Calculated properties

Crystal	Symmetry	System	Method	Magnetic moment [Bohr magnetons per atom]
titanium arsenide	P-6m2	-2% equibiaxial strain in (0001)	LDA	0.28